{"compound": "In₃Mg₂", "space_group": "R3̄m", "method": "AM05", "calculated bandgap energy [eV]": 0.00}
{"compound": "SnPb₃S₄", "space_group": "R3̄m", "system": "at 8 GPa", "method": "PET-MAD-S 1.6 (machine-learned potential)", "frequency of the lowest Γ-point optical mode (negative values denote imaginary frequencies) [cm-1]": 48.81}
{"compound": "LiSb₃O₄I₂", "space_group": "Amm2", "method": "AK13", "calculated bandgap energy [eV]": 2.15}
{"compound": "InAl3N3As", "space_group": "Pm", "method": "HSE06", "remark": "doubtful: it includes the strain energy of another functional's geometry", "enthalpy of formation [eV/atom]": -0.74}
{"compound": "Au₂Nb₃", "space_group": "I4/mmm", "system": "+2.4% biaxial strain in the (001) plane", "method": "r2SCAN", "near-Fermi-level density of states (DOS, window half-width ≈ 0.2 eV) [states/eV per atom]": 0.632, "strain energy Es [meV atom⁻¹]": 17.53, "mean in-plane stress (negative in compression) [GPa]": 6.414}
{"compound": "CdAl2SeTe3", "space_group": "P1", "system": "+3% uniaxial strain along [010]", "method": "DD-RSH-CAM", "calculated minimum direct band gap [eV]": 2.653}
{"compound": "AuPd₂Sc", "space_group": "P4/mmm", "method": "PBEsol", "near-Fermi-level density of states (DOS, window half-width ≈ 0.2 eV) [states/eV per atom]": 0.194, "mean Fermi velocity ⟨vF⟩ [10⁵ m/s]": 3.816, "polycrystalline shear modulus in the Voigt-Reuss-Hill approximation [GPa]": 74.11, "Hill-averaged Young's modulus [GPa]": 194.0, "C11 [GPa]": 238.5, "C12 [GPa]": 133.1}
{"compound": "B-Ta₂O₅", "space_group": "C2/c", "system": "at 6 GPa", "lab value": "Ta2O5 (phase not stated): band gap 4.0 eV (n-type)", "method": "HSE06", "calculated bandgap energy [eV]": 4.87}
{"compound": "ZnCu₂SiSe₂Te₂", "space_group": "C2", "method": "HSE06", "calculated bandgap energy [eV]": 1.35}
{"compound": "NbCsS₂", "space_group": "P6̄m2", "method": "PBEsol", "remark": "doubtful: the gap is so narrow that the bands may be crossed or inverted", "calculated bandgap energy [eV]": 0.05}
{"compound": "AlKS₂", "space_group": "P4̄m2", "method": "PET-OMAD-S (machine-learned potential)", "average volume per atom [Å³ per atom]": 25.6}
{"compound": "V5Cu", "space_group": "Cmmm", "method": "HSE06", "frequency of the lowest Γ-point optical mode (negative values denote imaginary frequencies) [cm-1]": 142.1}